First-principles data

Calculations on Y2ZnB2 [Cmmm] with r2SCAN yield a nearest neighbours (B–B) of 1.73 Å, a nearest neighbours (Y–B) of 2.66 Å and a nearest neighbours (Y–Zn) of 3.09 Å.
With r2SCAN, we obtain for LaC8 [P6/mmm] a nearest neighbours (C–C) of 1.43 Å and a nearest neighbours (La–C) of 2.77 Å.
Calculations on Mn2Pd4AlSn [R-3m] with r2SCAN yield a nearest neighbours (Pd–Al) of 2.59 Å, a nearest neighbours (Mn–Pd) of 2.63 Å and a nearest neighbours (Pd–Sn) of 2.76 Å.
With r2SCAN, we obtain for K2CaNpF8 [I-4m2] a nearest neighbours (Np–F) of 2.29 Å, a nearest neighbours (Ca–F) of 2.42 Å and a nearest neighbours (K–F) of 2.60 Å.
With r2SCAN, we obtain for Y6Ag3Al [P2_1/m] a nearest neighbours (Y–Ag) of 2.81 Å and a nearest neighbours (Y–Al) of 3.03 Å.
With r2SCAN, we obtain for MgFe4Al8 [I4/mmm] a nearest neighbours (Fe–Al) of 2.50 Å and a nearest neighbours (Mg–Al) of 2.87 Å.
Calculations on KSnSe3 [P-1] with r2SCAN+rVV10 yield a nearest neighbours (Se–Se) of 2.40 Å, a nearest neighbours (Sn–Se) of 2.53 Å and a nearest neighbours (K–Se) of 3.32 Å.
With r2SCAN, we obtain for Y2Mn3RuGe4 [P-4m2] a nearest neighbours (Mn–Ge) of 2.46 Å, a nearest neighbours (Ru–Ge) of 2.46 Å and a nearest neighbours (Y–Ge) of 3.12 Å.
With r2SCAN, we obtain for Sc2RhGe2 [P4/mbm] a nearest neighbours (Rh–Ge) of 2.51 Å and a nearest neighbours (Sc–Ge) of 2.71 Å.
With r2SCAN, we obtain for ZnZr6N3 [P21/m] a nearest neighbours (Zr–N) of 2.18 Å and a nearest neighbours (Zn–Zr) of 2.69 Å.
Calculations on Hf3MnIr2 [P4/mmm] with r2SCAN yield a nearest neighbours (Hf–Mn) of 2.75 Å and a nearest neighbours (Hf–Ir) of 2.79 Å.
With r2SCAN, we obtain for TaNiRuCu [Pmmm] a nearest neighbours (Ni–Cu) of 2.58 Å and a nearest neighbours (Ta–Ru) of 2.58 Å.